r²SCAN on r²SCAN+rVV10 geometries run on isolated slab with 6 metal-atom layers built from bulk ferroelectric Pca21 HfO2 in the (001) orientation, polar axis ∥ c, H2O coverage of 1 per 26 Å² cell on each face, face signs from as-cut P (remark: not checked against measurements; the film left that phase as it relaxed, and what it became depends on the search; sensitive to the arrangement of H) finished: E_vac at the face with positive polarisation charge referenced to E_vac at the face with negative polarisation charge = -0.47 eV
PBEsol on r²SCAN+rVV10 geometries run on freestanding (0001)-oriented film of wurtzite ZnO (P63mc, 6 cation layers thick), unpassivated (remark: not checked against measurements; the relaxation didn't fully converge; unsure, as the film's gap is nearly or fully closed in r2SCAN+rVV10; it may have no barrier to the lower form; only metastable) finished: E_vac at the face with positive polarisation charge referenced to E_vac at the face with negative polarisation charge = -3.75 eV
r²SCAN on r²SCAN+rVV10 geometries run on isolated slab with 8 metal-atom layers built from bulk ferroelectric Pca21 Hf0.5Zr0.5O2 in the (101) orientation, polar axis c, Hf and Zr in alternate planes, with 1 × (O replaced by N on the positive face and H⁺ added on the negative face) per 37 Å² cell (remark: not checked against measurements; sensitive to the arrangement of H) finished: E_vac at the face with positive polarisation charge referenced to E_vac at the face with negative polarisation charge = 0.76 eV